First-principles data

Task: estimate the LDA result for IrCo [P-3m1].
Answer: density of states N(E) averaged over approximately EF ± 0.2 eV 1.023 states/eV per atom, mean magnitude of the group velocity on the Fermi surface 3.779 10⁵ m/s, spin polarization near the Fermi level 1.20 % and max. atomic spin moment ms 1.480 Bohr magnetons

Q: What does HSE06 give for a (110) film of Y5Te (about 13 Å thick, with Sc for the outermost Y)?
A: The density of states N(E) averaged over approximately EF ± 0.2 eV is 0.994 states/eV per atom.

Task: estimate the r2SCAN result for the CoNi2Cu (100) surface [I4/mmm] (7.0 Å thick film).
Answer: density of states N(E) averaged over approximately EF ± 0.2 eV 0.818 states/eV per atom, spin polarization near the Fermi level -70.05 % and max. atomic spin moment ms 2.084 Bohr magnetons

Q: What does MS1 give for SrPdP [I4_1md]?
A: The density of states N(E) averaged over approximately EF ± 0.2 eV is 0.423 states/eV per atom.

Q: What does optPBE-vdW give for the CaAu2GaAl (100) surface [P4/nmm] (6.5 Å thick film) (remark: doubtful)?
A: The density of states N(E) averaged over approximately EF ± 0.2 eV is 0.480 states/eV per atom.

Experimentally, CoPt3 (Cu3Au type, Pm-3m) has an ordered moment of 1.64 μB (for Co, atomically ordered).
Q: What does PBEsol give for CoPt3 [Pmmm]?
A: The density of states N(E) averaged over approximately EF ± 0.2 eV is 1.220 states/eV per atom, the mean magnitude of the group velocity on the Fermi surface is 3.256 10⁵ m/s, the spin polarization near the Fermi level is -18.79 % and the max. atomic spin moment ms is 1.978 Bohr magnetons.

Q: What does PBEsol give for MgLaAu2Zn2 [P-3m1]?
A: The density of states N(E) averaged over approximately EF ± 0.2 eV is 0.591 states/eV per atom.

Task: estimate the HISS result for the Sc3CoZn2 (110) surface [P4/mmm] (6.8 Å thick film).
Answer: density of states N(E) averaged over approximately EF ± 0.2 eV 0.476 states/eV per atom, spin polarization near the Fermi level 13.96 % and max. atomic spin moment ms 1.715 Bohr magnetons

Task: estimate the HSE12s result for the VAgAl2 (110) surface [P4/mmm] (7.8 Å thick film).
Answer: density of states N(E) averaged over approximately EF ± 0.2 eV 0.350 states/eV per atom

Q: What does LDA give for La6ZnIn [I4/mmm]?
A: The density of states N(E) averaged over approximately EF ± 0.2 eV is 1.197 states/eV per atom.

Experiment gives MnAl (τ, P4/mmm) an ordered moment of 1.94 μB (for Mn).
Task: estimate the HSE06 result for MnAl [Pm-3m].
Answer: density of states N(E) averaged over approximately EF ± 0.2 eV 0.301 states/eV per atom, spin polarization near the Fermi level -42.97 % and max. atomic spin moment ms 3.686 Bohr magnetons

Q: What does PBEsol give for the (010) surface of Ti2Ru [Cmcm] (19.8 Å film)?
A: The density of states N(E) averaged over approximately EF ± 0.2 eV is 0.993 states/eV per atom.

Task: estimate the HSEsol+SOC result for the ZrAuGa (110) surface [Pnma] (5.2 Å thick film).
Answer: density of states N(E) averaged over approximately EF ± 0.2 eV 0.412 states/eV per atom

Task: estimate the MS0 result for Sr4YTe5 [I4/m].
Answer: density of states N(E) averaged over approximately EF ± 0.2 eV 0.296 states/eV per atom

Q: What does HSE06 give for the Ni2AuIn4 (10-11) surface [R-3m] (7.2 Å thick film)?
A: The density of states N(E) averaged over approximately EF ± 0.2 eV is 0.414 states/eV per atom.

Task: estimate the r2SCAN result for the Zr4GaSnC2 (11-20) surface [P-6m2] (6.6 Å thick film).
Answer: density of states N(E) averaged over approximately EF ± 0.2 eV 0.634 states/eV per atom

Task: estimate the r2SCAN result for the (110) surface of L10 FeNi [P4/mmm] (7.0 Å film).
Answer: density of states N(E) averaged over approximately EF ± 0.2 eV 0.927 states/eV per atom, spin polarization near the Fermi level -68.26 % and max. atomic spin moment ms 3.135 Bohr magnetons

Q: What does PBEsol give for YAu6Al [C2/m]?
A: The density of states N(E) averaged over approximately EF ± 0.2 eV is 0.300 states/eV per atom, the Hill-averaged shear modulus GH is 27.66 GPa, the VRH Young's modulus is 77.77 GPa, the isotropic Poisson ratio (VRH) is 0.406, the vL (polycrystal) is 3.393 km s⁻¹ and the aggregate shear-wave velocity VS is 1.351 km s⁻¹.

Task: estimate the r2SCAN result for the Hf6AlN (11-20) surface [R-3] (12.4 Å thick film).
Answer: density of states N(E) averaged over approximately EF ± 0.2 eV 0.819 states/eV per atom

Task: estimate the WC result for the Heusler TiNi2Sn (110) surface (8.5 Å thick film) (remark: doubtful).
Answer: density of states N(E) averaged over approximately EF ± 0.2 eV 0.871 states/eV per atom

Q: What does LDA give for a (11-20) film of Au2InSn (about 8 Å thick (on the ordered crystal's own axes))?
A: The density of states N(E) averaged over approximately EF ± 0.2 eV is 0.395 states/eV per atom.

Task: estimate the LDA result for PtV2S6 [C2/m].
Answer: density of states N(E) averaged over approximately EF ± 0.2 eV 0.218 states/eV per atom

Task: estimate the r2SCAN+rVV10 result for CoTeS [P3m1].
Answer: density of states N(E) averaged over approximately EF ± 0.2 eV 0.465 states/eV per atom and mean magnitude of the group velocity on the Fermi surface 5.251 10⁵ m/s

Task: estimate the r2SCAN result for the Ba2SnBi2 (100) surface [P4/mbm] (12.6 Å thick film) (remark: doubtful).
Answer: density of states N(E) averaged over approximately EF ± 0.2 eV 0.294 states/eV per atom